First-principles data

rev-vdW-DF2 gives the band of the bend of SiH bonded to three Si (mixed with the Si-N stretch of NH2 bonded to Si; 7 modes per cell) at the reacting site after the step N-H* + HfCl4 → N-HfCl3* + HCl on NH2/H-terminated Si(100)-(2×1) (one of each per dimer, all NH2 on the same side of the dimer row) (1.2 nm² cell) (remark: the product may have lower forms; less sure, as it couples to atoms that were held) a harmonic wavenumber (intensity-weighted mean) of 596 cm-1.